Computed values

compound & system & theory & remark & result \\
\hline
a-InGaZnO (In:Ga:Zn = 2:1:1) & H on metal at an O vacancy holding two H (charge 0) & LAK on r²SCAN geometries & such values missed their lab check, which had only other elements; a learned potential made the glass; some sites include a lasting rearrangement of the glass & size of the quadrupole coupling C_Q of ²H (mean over 16 sites) 0.061 MHz; size of the quadrupole coupling C_Q of ²H (lowest of 16 sites) 0.027 MHz; size of the quadrupole coupling C_Q of ²H (highest of 16 sites) 0.092 MHz; scatter (1σ) of the size of the quadrupole coupling C_Q of ²H (over 16 sites) 0.022 MHz; size of the quadrupole coupling C_Q of ²H (mean over the 4 sites where it's bonded to 2 In) 0.063 MHz; size of the quadrupole coupling C_Q of ²H (mean over the 3 sites where it's bonded to 2 In and 1 Zn) 0.044 MHz \\
underdense amorphous InGaZnO4 of density 5.24 g/cm³ & hydroxyl's H at interstitial H (charge +1) & LAK on r²SCAN geometries & such values missed their lab check, which had only other elements; a learned potential made the glass; some sites aren't minima in HSE06; some sites include a lasting rearrangement of the glass & size of the quadrupole coupling C_Q of ²H (mean over 36 sites) 0.265 MHz; size of the quadrupole coupling C_Q of ²H (lowest of 36 sites) 0.181 MHz; size of the quadrupole coupling C_Q of ²H (highest of 36 sites) 0.304 MHz; scatter (1σ) of the size of the quadrupole coupling C_Q of ²H (over 36 sites) 0.033 MHz \\